Q: What does GGA-PBEsol give for a (100)-oriented surface of W5Mo4 (C2/m) (slab thickness = 4.7 Å)?
A: The γ_surf is 4.05 J m-2.

Q: What does TM give for a neutral vacant Pd site (Va_{Pd}) (site 3 of 5) in ZrPd14Au (P4/mmm) (periodic cell with 32 atoms)?
A: The DOS near EF (about ±0.4 eV) is 1.233 states/eV per atom.

Task: estimate the HSE06+D3(BJ) result for a nanosheet of Hf2ZrTi2S10 (C2/m) (layer number N = 1).
Answer: theoretical VBM–CBM gap 1.41 eV

Task: estimate the SG4 result for CoNi2Sb (P4/mmm).
Answer: DOS near EF (about ±0.4 eV) 0.900 states/eV per atom

Task: estimate the r2SCAN+rVV10 result for Bi substituting for Mo (next to 6 Se) in a sheet of NbMo2Se4Te2 (1 in 6).
Answer: workfunction 5.35 eV

Task: estimate the SevenNet-l3i5 (machine-learned potential) result for a neutral Hf-on-Ga antisite in Hf4InGa (P4/mcc) (24-atom cell, from the pure elements).
Answer: defect formation enthalpy ΔHf 2.31 eV

Task: estimate the AM05 result for Na2Li2ZrS3O (Cm) (remark: doubtful: it includes the strain energy of another functional's geometry).
Answer: formation energy per atom -1.62 eV per atom

Q: What does GGA-PBEsol give for a (11-20) surface slab of RbScS2 (ca. 10 Å thick, outermost rubidium exchanged for cesium)?
A: The ionization potential is 4.01 eV.

Task: estimate the mBEEF result for a neutral vacant Ag site (Va_{Ag}) (next to 10 Ag and 2 Cr) in CrAg8 (I4/mmm) (27-atom host supercell, Cr-rich regime) (remark: doubtful: it includes the strain energy of another functional's geometry).
Answer: defect formation enthalpy ΔHf 0.81 eV

Task: estimate the r2SCAN+D3(BJ) result for a Sb atom occupying a Se lattice site (Sb_{Se}) (site 3 of 5) in Hf4Se5Te3 (P3m1) (sublattice concentration 1/15).
Answer: unit-cell edge length a 3.818 Å, unit-cell edge length c 25.86 Å, average distance from the dopant site to its 3 nearest neighbors 2.828 Å and relative change in volume per atom 0.195 %

Q: What does LDA give for a (010) surface slab of TaPd6Cu5 (approximately 12 Å in thickness, {110}-oriented in the parent tetragonal frame, gold in place of the outermost copper)?
A: The DOS near EF (about ±0.2 eV) is 0.356 states/eV per atom.

Task: estimate the LDA result for Fe substituting for Se (site 1 of 2) in ε-InSe (P-6m2) (6.25% Fe).
Answer: net μ_spin per cell 2.01 Bohr magnetons and largest local spin magnetic moment μ_spin 2.504 Bohr magnetons

Task: estimate the GGA-PBEsol result for a (110)-oriented surface of Sr3CaZn2 (P4/mmm) (slab thickness = 8.2 Å).
Answer: γ_surf 0.55 J m-2

Q: What does HSE give for Cu substituting for Ir (site 1 of 2) in TaIr (Pmma) (1 in 12)?
A: The DOS near EF (about ±0.4 eV) is 0.613 states/eV per atom.

Task: estimate the r2SCAN+rVV10 result for a neutral F interstitial (F_{i}) in In2Ga2PAs3 (Pm) (32-atom host supercell, chemical potentials taken from the elemental phases) (remark: doubtful: it includes the strain energy of another functional's geometry).
Answer: defect formation enthalpy ΔHf -2.25 eV

Q: What does rVV10 give for a neutral F interstitial (F_{i}) in TaW2SnS8 (Imm2) (24-atom host supercell, chemical potentials taken from the elemental phases) (remark: doubtful: the cells may differ in a second way, such as a distortion that only some of them made, so their differences needn't come from the stated change)?
A: The defect formation enthalpy ΔHf is -1.91 eV.

Task: estimate the HSE result for a Sb atom occupying a Ca lattice site (Sb_{Ca}) in CaTi2O4 (Cmcm) (sublattice concentration 1/6) (remark: doubtful: the cell isn't fully relaxed).
Answer: DOS near EF (about ±0.4 eV) 0.112 states/eV per atom

Task: estimate the HSE result for a neutral vacant Zn site (Va_{Zn}) (site 3 of 3) in Zr4NbZn5 (P4/mmm) (periodic cell with 40 atoms).
Answer: DOS near EF (about ±0.4 eV) 0.458 states/eV per atom

Task: estimate the HSE03 result for a (100)-oriented surface of MgZn2SSe2 (I-4m2) (slab thickness = 6.0 Å) (remark: doubtful: it includes the strain energy of another functional's geometry).
Answer: γ_surf 0.45 J m-2

Task: estimate the r²SCAN result for a Ta atom occupying a Te lattice site (Ta_{Te}) in a sheet of TeSe2 (sublattice concentration 1/16) (remark: doubtful).
Answer: substitution energy -2.69 eV

Q: What does HSE give for a (100)-oriented surface of CoTi2Ge2 (P4/mbm) (slab thickness = 9.1 Å)?
A: The theoretical VBM–CBM gap is 0.00 eV.

Q: What does r2SCAN+SOC give for Rb2LiCrI6 (P-3m1)?
A: The theoretical VBM–CBM gap is 1.21 eV.

Task: estimate the optB86b-vdW result for In substituting for Zn (9-fold site) in Pt2Zn3Ge2 (P63/mmc) (1 in 18).
Answer: DOS near EF (about ±0.4 eV) 0.292 states/eV per atom

Task: estimate the r²SCAN result for Li3AcP2 (P-3m1).
Answer: isotropic shear modulus μ (Hill approximation) 42.65 GPa, VRH-averaged elastic modulus E 101.9 GPa, Poisson's ratio from the Hill-averaged bulk and shear moduli 0.195, longitudinal sound speed in the polycrystalline material 5.007 km s⁻¹, isotropic aggregate VS 3.083 km s⁻¹ and Debye temperature (elastic) 378.8 K

Task: estimate the PET-MAD-S 1.6 (machine-learned potential) result for a neutral Te interstitial in CsRbTeSe (P3m1) (36-atom cell, from the pure elements) (remark: doubtful).
Answer: defect formation enthalpy ΔHf 0.65 eV

Task: estimate the r²SCAN result for a (11-20)-oriented surface of V2RhC (P63/mmc) (slab thickness = 7.1 Å).
Answer: γ_surf 2.95 J m-2

Task: estimate the HSE result for a neutral H interstitial (H_{i}) in Y3PtZn2 (P-3m1) (periodic cell with 36 atoms).
Answer: DOS near EF (about ±0.4 eV) 0.456 states/eV per atom

Q: What does HISS give for InBr2 (Pnna)?
A: The theoretical VBM–CBM gap is 3.83 eV.

Task: estimate the LDA result for a (101)-oriented surface of Sc2Pt2In (P4/mbm) (slab thickness = 12.1 Å) (remark: doubtful: it includes the strain energy of another functional's geometry).
Answer: γ_surf 1.76 J m-2

Q: What does GGA-PBEsol give for ThPt2Si2 (Fmmm)?
A: The Debye temperature (elastic) is 269.2 K.

Q: What does HSE give for a Mg atom occupying a Pb lattice site (Mg_{Pb}) in PbSe2 (I4/mcm) (sublattice concentration 1/8) (remark: doubtful: it includes the strain energy of another functional's geometry)?
A: The substitution energy is -0.85 eV.

Task: estimate the MACE-MPA-0 (machine-learned potential) result for CaSn4O9 (C2).
Answer: Debye temperature (elastic) 290.0 K